Simulation summary

formula & space group & case & theory & average volume per atom [Å3/atom] \\
\hline
monoclinic CCl3F3Ge & #12 & +3% uniaxial strain parallel to [100] & r2SCAN+rVV10+SOC & 21.4 \\